First-principles data

When molybdenum-doped SnO2 (P42/mnm) with [Mo_Sn] = 8.6×10²⁰ cm⁻³ (3.12% of that sublattice) (neutral dopants on a regular lattice, r2SCAN cell of the dopant-free crystal, SOC off) is calculated with LAK on r2SCAN geometries (remark: not checked against measurements), the computed mean energy of the lowest majority-spin impurity band in the gap (above the valence band edge) is 1.26 eV, the computed bottom of the lowest majority-spin impurity band in the gap (above the valence band edge) is 1.25 eV, the computed top of the lowest majority-spin impurity band in the gap (above the valence band edge) is 1.26 eV, the fractional occupation of the lowest-energy majority-spin impurity band in the gap is 100 %, the share on Mo of the lowest majority-spin impurity band in the gap is 76 % and the share on Mo's neighbors of the lowest majority-spin impurity band in the gap is 9 %. We ran HSE06-D3(BJ)//r2SCAN+rVV10 on the reaction O-H* + GaMe3 → O-GaMe2* + CH4 (GaMe3 = trimethylgallium) at a full inhibitor layer of (dimethylamino)trimethylsilane (bound by SiMe3(NMe2) + H* → SiC3H9* + C2H7N; 2.7 per nm²), less one molecule per cell, on a-Al2O3 with a surface OH coverage of 7.2 per nm² (A = 1.11 nm² per cell) (remark: not checked against measurements; one patch of a glass that a learned potential made; the slab has a lower form) and found that its ΔETS (vs. separated reactants) is -0.81 eV, its ETS − EIS, with the adsorbed state as initial state (IS) is 0.49 eV, its ΔETS, inhibited minus uninhibited surface, each at its best site is -0.02 eV, its final-state energy with products adsorbed, relative to reactants at infinite separation is -2.66 eV and its reaction energy from the separated reactants to the separated products is -2.38 eV. When an In atom (bonded to 5 O; 2.51 Å from the defect) at interstitial H (charge -1; as a hydroxyl; nearest metals In at 2.5 Å, Ga at 2.6 Å, Ga at 2.7 Å, In at 2.8 Å and Ga at 2.9 Å) in amorphous InGaZnO4 is calculated with r2SCAN (remark: such values missed their lab check, which had only other elements; a learned potential made the glass; metals trap two of the electrons, and in HSE06 such forms are almost never as stable as charge +1), the C_Q (e²qQ/h) of ¹¹⁵In is 305 MHz and the quadrupolar asymmetry parameter ηQ is 0.64. When the reaction NH* + O* → OH* + N* on Al/Sc-terminated Al3Sc(111) is calculated with optB88-vdW//rev-vdW-DF2 (remark: not checked against measurements), the ΔrE for separately adsorbed species is 1.53 eV.